First-principles data

formula, symmetry, theory, density of states at the Fermi energy [per eV per atom]
Hf5Si3, I4/mcm, r2SCAN, 0.95
Cr6ScSi6, P6/mmm, r2SCAN, 0.54
Ca2Ir2GaAl, Ibam, r2SCAN, 0.40
Sr2Ag3GaAl4, P-4m2, r2SCAN, 0.43
Zn5YSr4, P4/mmm, r2SCAN, 0.70
PtY4S3, Cmmm, r2SCAN, 0.45
La4GeSeS2, P2/m, r²SCAN+rVV10, 0.37
FeCo16NiS16, P4/mmm, r2SCAN, 0.30